DFT results

compound  system  functional  remark  result
clean Ru(0001) single-crystal surface  ordered monolayer of the carboxylic acid C12H24O2 (R-COOH → RCOO* + ½ H2, R = undecyl), surface density 4.54 molecules per nm², 2 in each cell  optB88-vdW on rev-vdW-DF2 geometries  not checked against measurements; noisy by about 0.05 eV  work function Φ of the uncoated substrate 5.32 eV
α-cristobalite SiO2(101) with 4.9 single silanols per nm²  etch step (*O)2(*S)SiF + H(g) → (*O)(*S)SiF• + *OH (H• breaking the Si-O back bond, from the O side; S in place of one of the site's O neighbours), 1.63 nm² cell  r²SCAN+rVV10  -  bond distance of the new O–H bond in the final state 0.97 Å